Calculated properties

TiNbO4 in I-4m2 by WC → DOS within ~0.2 eV of EF 0.636 states/eV per atom, spin polarization ratio near the Fermi energy 44.55 %, largest local magnetic moment (spin contribution) 0.338 μ_B
SSiZn3 in P3m1 by r2SCAN → DOS within ~0.2 eV of EF 0.145 states/eV per atom